DFT results

* tetragonal PbTiO3 [P4mm], C atom occupying a Pb lattice site: HSE06 (remark: this charge state isn't settled) dNN(C–O) at q = +2 1.27 Å, C off-site displacement, q = +2 1.53 Å, dNN(C–O) at q = -2 1.25 Å, C off-site displacement, q = -2 2.47 Å
* Cl substituting for Ni at the Σ3 (111)[1-10] symmetric tilt grain boundary in CsCl-type NiAl, with 3.52 solute atoms per square nanometre: PBEsol + Landauer transport (remark: the same calculation in r2SCAN missed its lab check on pure metals' clean boundaries; the solute changed the boundary's structure; may not be converged) impurity-induced excess boundary resistance (resistance × area) 1.14 fΩ m², areal resistance 1.82 fΩ m², average reflection probability R 66.4 %, area-normalized Landauer conductance 0.3649 ×10¹⁵ S/m²
* transition state for the gas-phase ligand-exchange reaction AlF3 + SiCl4 → AlClF2 + SiCl3F, along the singlet reaction coordinate: ωB97X-D3(BJ) Si-F distance (forming bond) 1.82 Å, Mayer's bond order for the nascent silicon-fluorine bond 0.63
* polar o-phase (Pca21) HfO2 (100) film with 8 layers of metal ions and vacuum on both sides, polar axis: c, adsorbates: none: one-shot HSE06 on r2SCAN+rVV10 orbitals and geometries (remark: this method missed its lab check; the k-mesh can miss a band edge) mean bulk-based ionization potential (IP) of the top and bottom surfaces 8.79 eV
* HF + GeHF(GeH3)2 → GeHF2(GeH3) + GeH4 (in water), non-ionized species at 1 mol·L⁻¹ in pure water, solvent not modeled explicitly: DLPNO-CCSD(T)/CBS//B3LYP-D4 plus ωB97M-V/SMD solvation (remark: checked against only a few measurements; the continuum hydrates HF too weakly) ΔrG(25 °C) -32.8 kJ/mol
* an O vacancy with added H near the interface of amorphous Al2O3 on amorphous InGaZn4O7, 1.9 Å into the amorphous Al2O3 from interface 1: r2SCAN (remark: one site in one model; shallow levels aren't counted; the passivant doesn't stay bonded at the defect) charge state stable throughout the band gap of amorphous InGaZn4O7 3 e
* gas-phase reaction NbBr5 → NbBr4 + Br: a collision-limit estimate on ωB97M(2)//PBE0-D3(BJ) with Lindemann falloff (remark: not checked against measurements) log k upper limit (base 10, k in s⁻¹) at 300 °C and 100 Pa N2 -2.8
* Ru(C2H5)(CO)* dissociation into Ru(C2H5)* and CO* on Ru(10-15): r2SCAN+rVV10//rev-vdW-DF2 (remark: this method puts whole depositions too far uphill) reaction energy at infinite separation of the adsorbed species -0.35 eV